[HSE06] LaScInN3 (P2/m, No. 10): volume = 14 Å³ per atom
[LDA] PtCu2Al4 (Cmmm, No. 65): volume = 14 Å³ per atom